{"formula": "surface step CHCCCHCCHO* + O* → CHCCCHCCO* + OH* on the (100) face of iridium", "xc": "r²SCAN+rVV10//rev-vdW-DF2", "remark": "the same calculation in rev-vdW-DF2 missed its lab check; close to its periodic image, so may depend on the cell's size", "activation barrier from the separately adsorbed reactants [eV]": 1.85}